DFT results

Q: What does transition-state theory on optB88-vdW//r²SCAN+rVV10 give for the reaction [C5H9O2]* + Ru(EtCp)2 → EtCp* + [C5H9O2]Ru(EtCp) (Ru(EtCp)2 = bis(ethylcyclopentadienyl)ruthenium) at a full inhibitor layer of pivalic acid (bound by tBuCOOH + OH* → C5H9O2* + H2O; 0.7 per nm²) on SiOCH model surface of methylated a-SiO₂ (2.8 Si-CH₃/nm², 1.4 OH/nm²) (in-plane cell area 1.45 nm², pressure of the gas 10 Pa) (remark: not checked against measurements; a higher saddle may lie on the way; from a constrained structure, not a true saddle; one patch of a glass that a learned potential made; the slab may have a lower form; with estimated vibrations)?
A: The log10 of the rate constant of the reaction from the adsorbed state in s⁻¹ (250 °C) is -26.3.

Q: What does transition-state theory on optB88-vdW//r²SCAN+rVV10 give for the reaction [C4H10N]H* + Hf(NMe2)4 → [C4H10N]Hf(NMe2)3* + HNMe2 (Hf(NMe2)4 = tetrakis(dimethylamido)hafnium) at a full inhibitor layer of butylamine (bound by BuNH2 → C4H11N*; 1.7 per nm²), less one molecule per cell, on a-Si₃N₄ with 4.3 NH₂/nm² and 4.3 NH/nm² (in-plane cell area 1.16 nm², pressure of the gas 10 Pa) (remark: not checked against measurements; its edge-sharing tetrahedra may be unusually reactive; one patch of a glass that a learned potential made; the slab has a lower form; with estimated vibrations)?
A: The log10 of the rate constant of the reaction from the adsorbed state in s⁻¹ (250 °C) is 5.4.

Task: estimate the transition-state theory on ωB97M-V//r²SCAN+rVV10 result for the reaction O-H* + HfCp2Me2 → O-Hf(C5H5)Me2* + CpH (HfCp2Me2 = bis(cyclopentadienyl)dimethylhafnium) at a full inhibitor layer of acetylacetone (enol) (bound by Hacac + OH* → C5H7O2* + H2O; 3.3 per nm²) on amorphous HfO₂ surface with an OH density of 6.7 nm⁻² (in-plane cell area 1.19 nm², pressure of the gas 10 Pa) (remark: not checked against measurements; from a constrained structure, not a true saddle; one patch of a glass that a learned potential made; with estimated vibrations).
Answer: log10 of the rate constant of the reaction from the adsorbed state in s⁻¹ (250 °C) -30.0

Task: estimate the transition-state theory on rev-vdW-DF2//r²SCAN+rVV10 result for the reaction O-H* + MoOCl4 → O-MoOCl3* + HCl at a full inhibitor layer of ethanol (bound by EtOH + OH* → C2H5O* + H2O; 5.4 per nm²), less one molecule per cell, on amorphous Al2O3 with 7.2 OH per nm² (1.11 nm² cell, gas at 10 Pa) (remark: not checked against measurements; from a constrained structure, not a true saddle; one patch of a glass that a learned potential made; the slab has a lower form; with estimated vibrations).
Answer: log10 of the rate constant of the reaction from the adsorbed state in s⁻¹ (400 °C) -1.9

Task: estimate the transition-state theory on rev-vdW-DF2//r²SCAN+rVV10 result for the reaction Hf(OtBu)4 → Hf(OtBu)3* + OtBu* (Hf(OtBu)4 = tetrakis(tert-butoxo)hafnium) at a full inhibitor layer of pyridine (bound by pyridine → C5H4N* + ½ H2; 4.7 per nm²) on W (110), bare (in-plane cell area 1.48 nm², pressure of the gas 10 Pa) (remark: not checked against measurements; a structure isn't fully relaxed; from a constrained structure, not a true saddle; the inhibitors move aside, over an unknown barrier; with estimated vibrations).
Answer: log10 of the rate constant of the reaction from the adsorbed state in s⁻¹ (250 °C) -41.1

Q: What does transition-state theory on rev-vdW-DF2//r²SCAN+rVV10 give for the reaction Ru(PhEt)(Et-chd·H)* + H2 → RuH(PhEt)* + Et-chd·H2 on amorphous TiO2 with 4.1 OH per nm², carrying the product of O-H* + Ru(PhEt)(Et-chd) → O-Ru(PhEt)(Et-chd·H)* (1.46 nm² cell, gas at 10 Pa) (remark: not checked against measurements; a higher saddle may lie on the way; a lower path may exist; one patch of a glass that a learned potential made; the precursor's own reaction is doubtful; the saddle may be that of another motion; with estimated vibrations)?
A: The log10 of the rate constant of the reaction from the adsorbed state in s⁻¹ (250 °C) is -1.7.

Task: estimate the transition-state theory on optB88-vdW//r²SCAN+rVV10 result for the reaction Ru(PhEt)(Et-chd) → Ru(PhEt)* + Et-chd* (Ru(PhEt)(Et-chd) = (1-ethyl-1,4-cyclohexadiene)(ethylbenzene)ruthenium) at a full inhibitor layer of acetic acid (bound by AcOH → C2H3O2* + ½ H2; 7.6 per nm²), less one molecule per cell, on Ru (0001), bare (in-plane cell area 1.57 nm², pressure of the gas 10 Pa) (remark: not checked against measurements; a surface atom is drawn up, over an unknown barrier; from a constrained structure, not a true saddle; its electronic state is in doubt; with estimated vibrations).
Answer: log10 of the rate constant of the reaction from the adsorbed state in s⁻¹ (250 °C) -54.3